{"compound": "C", "space_group": "Fd-3m, no. 227", "system": "shear strain of +4.5% between the [110] and [001] directions", "measured": "unstrained C (diamond, Fd-3m): band gap = 5.48 eV (CVD)", "method": "HSE", "calculated band-gap energy [eV]": 5.19}
{"compound": "Cs2CdZnP2", "space_group": "P-6m2, no. 187", "method": "N12-SX", "calculated band-gap energy [eV]": 0.94}
{"compound": "ZrRh2Li", "space_group": "P4/mmm, no. 123", "system": "shear strain of +3.6% between the [110] and [001] directions", "method": "GGA-PBEsol", "calculated band-gap energy [eV]": 0.00}
{"compound": "CdSiN2", "space_group": "I-42d, no. 122", "method": "DFT-LDA", "calculated band-gap energy [eV]": 1.97}